{"compound": "TaMoGe2Si2", "system": "slab model of the (100) surface, about 8 Å thick (on the ordered crystal's own axes)", "method": "PBE", "DOS near E_F (about ±0.2 eV) [states/eV per atom]": 0.592}
{"compound": "GdCo3Ni2", "space_group": "P6/mmm", "method": "PBEsol", "E_form [eV atom⁻¹]": -0.15}